First-principles data

| Formula | Symmetry | Method | Result |
|---|---|---|---|
| Rb2KRhCl6 | P-3m1 | r²SCAN+rVV10 | in-plane (ab) electron effective mass 1.2 m0; electron effective mass along [001] 19 m0 |
| C12H10N2O5 | P-1 | r²SCAN+rVV10 | electron effective mass at 5° from [111] 20 m0; m$_e$* (34° from a*) 40 m0 |
| Na$_6$CrP$_4$ | P6$_3$mc, No. 186 | r2SCAN meta-GGA | in-plane (ab) electron effective mass 4.2 m0; electron effective mass along [001] 1.7 m0 |
| K$_3$FeAs$_2$O$_6$ | P$\bar{3}$m1, No. 164 | r²SCAN+U | in-plane (ab) electron effective mass 4.3 m0 |